Computed values

Calculations on B3-type AlN with cation-site occupancies of 4.17% Zn and 4.17% Hf (stress-free, one quasi-random Al44Zn2Hf2N48 cell) with LDA (remark: not checked against measurements) yield an energy relative to the wurtzite phase of 55.8 meV per formula unit.

Calculations on B3-type ZnO with Cd at 16.7% cation-site occupancy (stress-free, one quasi-random Zn40Cd8O48 cell) with r2SCAN (remark: not checked against measurements) yield an energy relative to the wurtzite phase of 18.8 meV per formula unit.

Calculations on rocksalt-structured AlN with 16.7% of its cation sites taken by Ca and 16.7% by Zr (stress-free, one quasi-random Al32Ca8Zr8N48 cell) with PBEsol (remark: the same calculation in r2SCAN+rVV10 missed its lab check) yield an energy relative to the wurtzite phase of 148.3 meV per formula unit.

With PBEsol, we obtain for Lu-doped layered hexagonal Al0.67Sc0.33N (2.08% of cation sites, layers held flat) (stress-free, one quasi-random Al31Sc16LuN48 cell) (remark: not checked against measurements) an energy relative to the wurtzite phase of 39.4 meV per formula unit.

With r²SCAN+rVV10, we obtain for ZB ZnO containing indium dopants on 4.17% of cation sites and compensating cation vacancies at a site fraction of 2.08% (stress-free, one quasi-random Zn45In2O48 cell) (remark: not checked against measurements) an energy relative to the wurtzite phase of 20.0 meV per formula unit.

With r²SCAN+rVV10, we obtain for rocksalt-structured GaN with 33.3% of its cation sites taken by Zn and 16.7% by Nb (stress-free, one quasi-random Ga24Zn16Nb8N48 cell) (remark: this method missed its lab check) an energy relative to the wurtzite phase of 478.5 meV per formula unit.

With r2SCAN, we obtain for scandium-doped bulk GaN in the graphite-like hexagonal phase (sheets held planar, 25% total doping on a cation basis, alternating doped and undoped sheets) (stress-free, Ga36Sc12N48 cell) (remark: not checked against measurements) an energy relative to the wurtzite phase of 295.6 meV per formula unit.

Calculations on zinc blende AlN with Cr on 8.33% of the cation sites (stress-free, one quasi-random Al44Cr4N48 cell) with r2SCAN (remark: not checked against measurements) yield an energy relative to the wurtzite phase of 34.9 meV per formula unit.

Calculations on La-doped layered hexagonal GaN (16.7% of cation sites, layers held flat) (stress-free, one quasi-random Ga40La8N48 cell) with r²SCAN+rVV10 (remark: not checked against measurements) yield an energy relative to the wurtzite phase of 402.9 meV per formula unit.

Calculations on zinc blende AlN with Sc on 33.3% of the cation sites (stress-free, one quasi-random Al32Sc16N48 cell) with LDA (remark: not checked against measurements) yield an energy relative to the wurtzite phase of 55.1 meV per formula unit.

With HSE06 on r²SCAN+rVV10 geometries, we obtain for Ga-doped layered hexagonal AlN (66.7% of cation sites, layers held flat) (stress-free, one quasi-random Ga32Al16N48 cell) (remark: not checked against measurements) an energy relative to the wurtzite phase of 433.7 meV per formula unit.

With PBEsol, we obtain for rocksalt-structured AlN with 8.33% of its cation sites taken by Zn and 8.33% by Hf (stress-free, one quasi-random Al40Zn4Hf4N48 cell) (remark: the same calculation in r2SCAN+rVV10 missed its lab check) an energy relative to the wurtzite phase of 202.5 meV per formula unit.

Calculations on zinc blende Ga0.75Sc0.25N with La on 4.17% of the cation sites (stress-free, one quasi-random Ga34Sc12La2N48 cell) with r2SCAN (remark: not checked against measurements) yield an energy relative to the wurtzite phase of 64.6 meV per formula unit.

Calculations on layered hexagonal GaN (layers constrained to be planar) doped with 12.5% Mg on the cation sublattice and charge-compensated by 4.17% vacancies on the N sublattice (stress-free, one quasi-random Ga42Mg6N46 cell) with r2SCAN (remark: not checked against measurements) yield an energy relative to the wurtzite phase of 364.5 meV per formula unit.

Calculations on Yb-doped layered hexagonal GaN (33.3% of cation sites, layers held flat) (stress-free, one quasi-random Ga32Yb16N48 cell) with HSE06 on r²SCAN+rVV10 geometries (remark: not checked against measurements) yield an energy relative to the wurtzite phase of 247.9 meV per formula unit.

With HSE06 on r²SCAN+rVV10 geometries, we obtain for rock-salt ZnO doped with 33.3 at.% Ca (cation basis) (stress-free, one quasi-random Zn32Ca16O48 cell) (remark: the same calculation in r2SCAN+rVV10 missed its lab check) an energy relative to the wurtzite phase of 109.1 meV per formula unit.

Calculations on Ga-doped layered hexagonal AlN (16.7% of cation sites, layers held flat) (stress-free, one quasi-random Al40Ga8N48 cell) with r2SCAN (remark: not checked against measurements) yield an energy relative to the wurtzite phase of 299.1 meV per formula unit.

With PBEsol, we obtain for B3-type AlN with cation-site occupancies of 8.33% Mg and 8.33% Ti (stress-free, one quasi-random Al40Mg4Ti4N48 cell) (remark: not checked against measurements) an energy relative to the wurtzite phase of 39.9 meV per formula unit.

Calculations on Ca/Ta co-substituted AlN in the layered hexagonal phase, kept flat, with cation-site fractions of 25% and 12.5%, respectively (stress-free, one quasi-random Al30Ca12Ta6N48 cell) with LDA (remark: not checked against measurements) yield an energy relative to the wurtzite phase of 106.2 meV per formula unit.

With r2SCAN, we obtain for rock salt GaN with Ca on 8.33% of the cation sites and Zr on 8.33% of the cation sites (stress-free, one quasi-random Ga40Ca4Zr4N48 cell) (remark: the same calculation in r2SCAN+rVV10 missed its lab check) an energy relative to the wurtzite phase of 639.2 meV per formula unit.

Calculations on the layered hexagonal polymorph of GaN (kept unbuckled) containing 2.08% magnesium in its cation sublattice and 2.08% oxygen in its anion sublattice (stress-free, one quasi-random Ga47MgN47O cell) with PBEsol (remark: not checked against measurements) yield an energy relative to the wurtzite phase of 447.0 meV per formula unit.

With LDA, we obtain for rock-salt GaN doped with 25 at.% Sc (cation basis) (stress-free, one quasi-random Ga36Sc12N48 cell) (remark: the same calculation in r2SCAN+rVV10 missed its lab check) an energy relative to the wurtzite phase of 443.6 meV per formula unit.

With LDA, we obtain for layered hexagonal phase of GaN with silicon on 6.25% of the cation sites and a compensating cation-vacancy concentration of 2.08% of those sites, constrained to stay flat (stress-free, one quasi-random Ga44Si3N48 cell) (remark: not checked against measurements) an energy relative to the wurtzite phase of 452.5 meV per formula unit.

With PBEsol, we obtain for rock-salt GaN doped with 4.17 at.% Y (cation basis) (stress-free, one quasi-random Ga46Y2N48 cell) (remark: the same calculation in r2SCAN+rVV10 missed its lab check) an energy relative to the wurtzite phase of 782.5 meV per formula unit.